DD-PBE0 on HSE06 geometries gives the (Li_Al + Ga_Al) complex in w-AlN (charge 0, spin 1, about Cs symmetry, nucleus: N with 2 Al at 1.89 Å, 1 Ga at 1.93 Å and 1 Li at 2.27 Å, 3.46 Å from the atom with the most spin) a ¹⁴N isotropic hyperfine coupling constant of 11.0 MHz, a ¹⁴N anisotropic hyperfine constant b (A∥ = a + 2b) of 17.0 MHz, a ¹⁴N nuclear quadrupole coupling constant of 4.97 MHz and a local spin population from Voronoi analysis of 0.725 electrons.